DFT results

In experiments on CoAl (Pm-3m), the formation enthalpy is -0.572 eV/atom (298 K). Calculations on CoAl (space group P-6m2) with GGA-PBE yield a formation energy of -0.34 eV/atom. With r2SCAN+D4, we obtain for BiSbSTe2 (space group R3m) (under biaxial strain of +2% in the (0001) plane) a volume of 31.2 Å³/atom. With GGA-PBE, we obtain for intermetallic MnFePt (space group Cm) a formation energy of -0.02 eV/atom. Experiment gives PbBi4Te7 (P-3m1) a formation enthalpy of -223 kJ/mol. Calculations on PbBi4Te7 (lead bismuth telluride) (space group P-3m1) with PBE+D3 (remark: doubtful: it includes the strain energy of another functional's geometry) yield a formation energy of -0.26 eV/atom. With MACE-MPA-0 (machine-learned potential), we obtain for HfTiVN3 (hafnium titanium vanadium nitride) (space group I4mm) (under biaxial strain of +1.2% in the (001) plane) an energy relative to the unstrained cell of 4.665 meV/atom and a mean in-plane stress, positive in tension of 5.805 GPa. In the lab, Ta2C (P-3m1) shows a band gap of 0 eV (a metal, no gap). Calculations on alpha-Ta2C (space group P-3m1) with GGA-PBEsol yield a theoretical band gap of 0.00 eV. Calculations on ordered Sn0.5Ge0.5N (space group Ima2) (under biaxial strain of +0.5% in the (001) plane) with PBE+D3 yield a theoretical band gap of 0.82 eV. With PET-OMat-S (machine-learned potential), we obtain for CoFeGeSi (space group P2_1) (under biaxial strain of +0.5% in the (001) plane) a volume of 11.8 Å³/atom. With r²SCAN, we obtain for GaCe2Sb4As (space group I4mm) (under biaxial strain of -1.2% in the (001) plane) a theoretical band gap of 0.00 eV. With rSCAN, we obtain for CsPbI3 (cesium lead iodide) (space group Amm2) (remark: doubtful: it includes the strain energy of another functional's geometry) an energy relative to the Pm-3m structure of -19.08 meV/atom. Calculations on NbMoGe2Si2 (space group F222) with PET-OMat-S (machine-learned potential) (remark: without LO-TO splitting) yield a highest zone-center phonon frequency of 350 cm-1. With HSE, we obtain for an ultrathin sheet of ScGe2SbS5 a theoretical band gap of 1.17 eV. Calculations on TaYBr2Cl6 (space group P1) (uniaxially strained by +1% along [001]) with PBE+D3(BJ) yield a lattice constant a of 6.316 Å, a lattice constant b of 6.328 Å, a lattice constant c of 7.610 Å, a density of 3.622 g/cm³, a mean distance to the nearest neighbour of 2.420 Å and a shortest distance from Br to its first shell of neighbours of 2.528 Å. Measurements on Cu (Fm-3m) find a shear modulus of 48 GPa (polycrystal, 293 K), a Young's modulus of 123 GPa (approximate), a C11 of 168.4 GPa (cubic, single crystal, 298 K) and a C12 of 121 GPa (single crystal, 300 K). With GGA-PBE, we obtain for Cu a density of states within about 0.2 eV of the Fermi level of 0.309 states/eV per atom, a mean Fermi velocity of 10.76 10⁵ m/s, a shear modulus (Hill average) of 51.52 GPa, a Young's modulus (Hill average) of 138.1 GPa, an elastic constant C11 of 181.7 GPa and an elastic constant C12 of 125.7 GPa. With GGA-PBE, we obtain for intermetallic CuGaAl (space group F-43m) (remark: without LO-TO splitting) a highest zone-center phonon frequency of 249 cm-1. Calculations on InTlBi2 (space group P3m1) with GGA-PBEsol yield a volume of 39.1 Å³/atom.